First-principles data

When the etch step *GaCl2 + *N + HF(g) + HF(g) → *GaCl2-F + *N-H + HF(g), where F is shared with Ga and Ga (HF splitting its H-F bond over GaCl2 and N, with a second HF as the proton's relay) on GaN(0001) with 3 Cl per 4 outermost Ga atoms (1.05 nm² cell) is calculated with ωB97M-V//r²SCAN+rVV10 (remark: not checked against measurements; the polar slab has an unscreened field), the co-adsorption energy of both molecules before reaction (negative if bound) is -0.97 eV.
We ran r²SCAN ΔSCF on r²SCAN+rVV10 geometries on a surface Si atom (bonded to 4 Si, and to Co of the adsorbate; 1.3 Å below the adsorbate-free surface's top heavy atom) beside the adsorbed product of the step Si-H* + CoCp(CO)2 → Si-Co(CO)2* + CpH on H-covered Si(100)-p(2×1) with all dimers doubly occupied (one H per dimer Si) (coverage 0.85 per nm²) (remark: its lab check passed, but had no case like this; the product may have lower forms) and found that its Si 2p3/2 binding energy (referenced to the vacuum level of the adsorbate-free surface, calibrated to one measured line) is 103.88 eV, its Si 2p3/2 chemical shift referenced to the substrate's own Si 2p3/2 line is 0.03 eV, its initial-state term of ΔE_B(Si 2p3/2) relative to the substrate line is -0.02 eV and its core-hole screening contribution to the Si 2p3/2 BE shift relative to the substrate signal is 0.05 eV.
We ran ωB97X-D3(BJ) on gaseous MoH((CH3)3CNH)((CH3)3CN)Cl2 and found that its dipole moment μ is 6.36 D.
We ran DFT-PBEsol on perovskite SrZrO3 with 1 Ce for Zr in 8 formula units (stress-free, space group P-1, pseudocubic axes a ≤ b ≤ c) (remark: the same calculation in r2SCAN+rVV10 missed its lab check) and found that its a-axis soft-mode frequency is 109 cm-1, its ω_soft (E ∥ b) is 146 cm-1, its soft phonon frequency for polarization along c is 145 cm-1, its relative contribution of the soft mode to the lattice dielectric constant along a is 0.14, its soft-mode share of the b-axis lattice permittivity is 0.16 and its fraction of the c-axis ionic permittivity due to the soft mode is 0.17.